Crystal  Symmetry  Method  Remark  B/G  Longitudinal sound velocity [km/s]  Transverse wave speed c_T [km/s]  Debye velocity [km/s]  Characteristic Debye temperature Θ [K]  κ_min [W/m·K]
Sc₂YTe₄  C2/m, monoclinic  r2SCAN+rVV10  metallic, and in good metals electrons carry most of the heat  1.82  3.93  2.21  2.46  235  0.48
RhAlF₆  R-3, rhombohedral  DFT-r2SCAN  -  1.09  5.19  3.34  3.67  489  1.3
ZrHfAs₂  P-6m2, hexagonal  DFT-r2SCAN  metallic, and in good metals electrons carry most of the heat  1.82  5.11  2.88  3.20  350  0.82
Ga₃Mn  P4₂/mnm, tetragonal  DFT-r2SCAN  -  1.40  4.89  2.96  3.27  382  0.92
IrRhNi₆  P-6m2, hexagonal  DFT-r2SCAN  metallic, and in good metals electrons carry most of the heat  3.23  5.38  2.52  2.83  373  1.1
Y5Ta2O12  C2/m  DFT-r2SCAN  metallic, and in good metals electrons carry most of the heat  2.23  6.35  3.36  3.76  471  1.3
FeBa₂S₃  Pnma, orthorhombic  r2SCAN+rVV10  -  1.81  4.42  2.49  2.77  278  0.59
IrNa₂Rb₂O₄  P2₁/c, monoclinic  DFT-r2SCAN  -  2.52  3.78  1.92  2.16  250  0.65
FeCoB  Pmma  DFT-r2SCAN  metallic, and in good metals electrons carry most of the heat  1.63  7.70  4.48  4.97  709  2.1
AlPd₂Mg  P4/mmm, tetragonal  DFT-r2SCAN  metallic, and in good metals electrons carry most of the heat  2.93  5.18  2.51  2.82  342  0.94
Cu₃PdLa₃  Imm2, orthorhombic  DFT-r2SCAN  metallic, and in good metals electrons carry most of the heat  4.03  3.16  1.36  1.54  159  0.39
pentahydroborite (CaB₂O(OH)₆·2H₂O)  -  r2SCAN+rVV10  -  1.83  6.45  3.62  4.03  607  1.9
C₃H₁₂Ga₂N₂Se₇  P2₁, monoclinic  r2SCAN+rVV10  -  2.24  2.89  1.53  1.71  209  0.56
Ga₃NiY₃Ge₂  P-62m, hexagonal  DFT-r2SCAN  metallic, and in good metals electrons carry most of the heat  1.79  4.87  2.75  3.06  340  0.80
NiSr₄  Cmce, orthorhombic  r2SCAN+rVV10  metallic, and in good metals electrons carry most of the heat  1.74  3.01  1.72  1.91  161  0.29
InAuAg₂La₄  R-3m, rhombohedral  DFT-r2SCAN  metallic, and in good metals electrons carry most of the heat  3.81  3.13  1.38  1.56  152  0.35
ZnHgTe₂  Pna2₁, orthorhombic  r2SCAN+rVV10  -  2.60  3.21  1.62  1.81  172  0.36
chlorogermane  Cmc2₁, orthorhombic  r2SCAN+rVV10  -  2.11  2.46  1.33  1.48  176  0.46
CuSrBaGe₂Si  Fmmm, orthorhombic  DFT-r2SCAN  metallic, and in good metals electrons carry most of the heat  1.31  4.76  2.93  3.23  330  0.69
Ga₂Ru₂BaB  P4/mmm, tetragonal  DFT-r2SCAN  metallic, and in good metals electrons carry most of the heat  1.25  5.01  3.11  3.43  389  0.91
Hf3Ni2Cu4  P-62m  DFT-r2SCAN  metallic, and in good metals electrons carry most of the heat  2.92  4.51  2.19  2.46  300  0.83
Nb₁₀Ge₆N  P-31m, trigonal  DFT-r2SCAN  metallic, and in good metals electrons carry most of the heat  1.94  6.27  3.47  3.86  457  1.2
CuGa2S4  P-42m  DFT-r2SCAN  metallic, and in good metals electrons carry most of the heat  2.19  4.81  2.56  2.86  312  0.74
cation-ordered rocksalt lithium orthoniobate  -  DFT-r2SCAN  -  1.61  6.91  4.03  4.47  633  1.9